Simulation summary

Task: estimate the r2SCAN+rVV10//rev-vdW-DF2 result for the step HCOOH* + O* → HCOO* + OH* on Ru(0001) with a preadsorbed O coverage of 5.9 nm⁻² (in-plane cell area 1.02 nm²) (remark: the same calculation in rev-vdW-DF2 missed its lab check on clean surfaces' barriers).
Answer: barrier height from the separately adsorbed reactants 0.32 eV, ETS − E(separately adsorbed products) 0.62 eV and ΔΔE_TS (covered − clean, each vs. gas phase) 0.33 eV

Q: What does harmonic transition-state theory on rev-vdW-DF2 give for the reaction Rh(MeCp)(chd)* + O* → Rh(MeCp)* + cyclo[CH(O)CHCH2CH2CHCH]* on Rh(100) (chd: 1,3-cyclohexadiene) (remark: this method missed its lab check on barriers; an adsorbed state has a lower form, perhaps behind a barrier; the path may rise further; only an estimate, as no saddle converged)?
A: The log10(kf/s⁻¹) at 200 °C, per site at unit coverages is 5.1, the log10(kf/s⁻¹) at 300 °C, per site at unit coverages is 6.2 and the log10(kf/s⁻¹) at 400 °C, per site at unit coverages is 7.0.

Q: What does transition-state theory on RPBE with r2SCAN+rVV10's prefactor give for a single titanium adatom on copper (100) subjected to 3% in-plane biaxial compression (remark: not checked against measurements)?
A: The hopping rate per path in the easiest direction at 25 °C is 480000 s⁻¹, the hopping rate per path in the easiest direction at 100 °C is 1.1e+07 s⁻¹, the hopping rate per path in the easiest direction at 250 °C is 4.2e+08 s⁻¹ and the hopping rate per path in the easiest direction at 400 °C is 3.1e+09 s⁻¹.

Q: What does r2SCAN meta-GGA give for a near-interface P–H complex (P on the Si site) in Si3N4/Si(001) (9.3 Å on the silicon side of interface no. 1) (remark: one site in one model; the passivant doesn't stay bonded at the defect; its depth differs with its charge; the same calculation in HSE06 missed its lab check)?
A: The (+1/0) charge transition level above the Si VBM is 0.12 eV.

Task: estimate the r2SCAN meta-GGA result for substitutional Hf on the Nb site in amorphous Ni60Nb40 (sample mean, one value per site) (remark: not checked against measurements; a learned potential made the glass; only 2 sites gave a value).
Answer: E_sub (vs. bulk Hf and bulk Nb) -0.50 eV

Q: What does ωB97M-V/C-PCM//B3LYP-D4 with no outer waters give for the reaction of [WO(OH)3(H2O)2] with C2H2O4 in water to give [WO(C2O4)(OH)(H2O)2] and 2 H2O (ligand, in any protonation state: oxalate) (remark: not checked against measurements, and ωB97M-V/SMD's mean absolute error on binding constants is 9.3 log units)?
A: The log K at 25 °C is 9.1.

Task: estimate the r2SCAN+rVV10 result for Mo in an interstitial position in rhombohedral bismuth(III) telluride (remark: this charge state isn't settled).
Answer: Bader charge on Mo for defect charge state q = +1 0.67 e

Q: What does r2SCAN meta-GGA give for nickel monoaluminide (NiAl) (space group Pm-3m, no. 221) (under uniaxial tension along [221], all other stress components relaxed) (remark: past the first instability in r2SCAN)?
A: The stiffness of the softest long-wavelength acoustic mode at a tensile strain of 10% is 7.6 GPa, the stiffness of the softest long-wavelength acoustic mode at a tensile strain of 12.5% is 4.4 GPa, the stiffness of the softest long-wavelength acoustic mode at a tensile strain of 15% is -0.7 GPa and the stiffness of the softest long-wavelength acoustic mode at a tensile strain of 17.5% is -6.8 GPa.

Task: estimate the DD-PBE0 on HSE06 geometries result for Al on Si's site next to Ti on Hf's site in HfSiO4 (space group I41/amd) (charge +2, spin 3/2, about C1 symmetry, nucleus: O with 1 Al at 1.81 Å and 2 Hf at 2.20 to 2.37 Å, with the most spin).
Answer: isotropic ¹⁷O HFCC -16.2 MHz, anisotropic ¹⁷O hyperfine coupling constant b (A∥ = a + 2b) -42.8 MHz, e²qQ/h for ¹⁷O -14.9 MHz and Voronoi spin population of the atom 0.865 electrons

Q: What does r2SCAN+rVV10 give for the etch step (*Ge)3GeH + Br2(g) → (*Ge)3GeBr + HBr(g) (Br2 replacing H) on slab of Ge(111) whose top-layer atoms are each capped with one H (simulation cell of 1.25 nm²)?
A: The outward surface dipole change per cell from before to after the step, with any gas-phase product removed is -0.21 e Å.

Q: What does HSE06 hybrid DFT give for Ti on Ga's site near the interface of amorphous HfO2 on amorphous InGa3Zn2O8 (0.5 Å into the amorphous InGa3Zn2O8 from interface 2, at a site bonded to 4 O) (remark: one site in one model; shallow levels aren't counted; includes a wider rearrangement of the stack)?
A: The Fermi-level-independent charge state in the band gap of amorphous InGa3Zn2O8 is 1 e.

Q: What does rev-vdW-DF2 on r2SCAN+rVV10 geometries give for the reaction La-O + HCl → La-Cl + H-O of one molecule with one La-O bond in glassy La2Si2O7 (for one 2.43 Å bond chosen for a low-energy transition state, attacked La bonded to 9 O, leaving O bonded to 1 Si and 2 La at 103° and 110° to that bond) (remark: the same calculation in r2SCAN+rVV10 missed its lab check on reaction energies; a learned potential made the glass; other bonds change too; the search is unsure in glasses with a metal; the molecule falls apart with no barrier; the attacked bond doesn't fully break)?
A: The net reaction energy E_rxn (reference: molecule in vacuum and empty glass matrix, negative values favorable) is -1.24 eV.

Task: estimate the r2SCAN on r2SCAN+rVV10 geometries result for a Xe atom (no bond to the surface) of reacted XeF2 (split into Xe (with no bond to the surface) and 2 × F (on Ti)) on TiN(111), with a full layer of NH in the places of the next N (coverage 1.08 per nm²) (remark: an idealized termination; other products may be lower; the hole is probably overscreened in this small cell).
Answer: final-state Bader charge of Xe, including the core-hole charge 0.77 e and Bader electron gain ΔN of the adsorbate in response to core ionization (overestimates the transferred charge) 0.35

Q: What does r2SCAN+rVV10 give for OH adsorbed on hydroxylated monoclinic ZrO2(001), with 7.5 bridging OH per nm² (molecular adsorbate, areal density 0.93 nm⁻²)?
A: The surface deformation energy is 0.51 eV, the deformation energy of the adsorbate is 0.01 eV, the E_int between the deformed adsorbate and surface is -1.95 eV, the nonlocal vdW term of the adsorption energy is -0.13 eV, the ΔZPE of adsorption is 0.13 eV and the maximum harmonic frequency of the adsorbate is 3791 cm-1.

Task: estimate the r2SCAN with half a core hole result for an O atom (of a hydroxyl; neighbours Zn at 1.99 Å (which has 4 O), Zn at 2.04 Å (4 O), Zn at 2.16 Å (5 O); H at 1.024 Å; 1.02 Å from the defect) at interstitial H (charge +1; as a hydroxyl; nearest metals Zn at 2.2 Å, Zn at 2.4 Å, Zn at 2.5 Å, Zn at 2.6 Å and Zn at 3.0 Å) in non-crystalline In-Zn oxide of metal composition In:Zn = 1:5 (spectral broadening 1 eV, measured ZnO peak used as the energy calibration standard) (remark: such values missed their lab check; a learned potential made the glass; includes a lasting rearrangement of the glass).
Answer: O K-edge absorption onset at a cross section of 0.25 Mb 533.18 eV, center of gravity of the O K-edge absorption from 528 to 548 eV 540.11 eV, X-ray absorption peak energy Ep (O K edge, 1st of 2 peaks) 535.4 eV and O K-edge absorption peak energy (2nd of 2 peaks) 542.1 eV

Task: estimate the r2SCAN+rVV10 on rev-vdW-DF2 geometries result for an ordered monolayer of the alkyne C6H10 (Si-H* + R-C≡CH → Si-CH=CHR*, R = butyl) on Si(110) with a full monolayer of atomic H in atop positions (surface density 3.19 molecules per nm², 2 in each cell) (remark: this kind of calculation missed its lab check; such changes were mostly too negative).
Answer: work function shift ΔΦ on coating (vacuum-level step, excluding band bending) -0.77 eV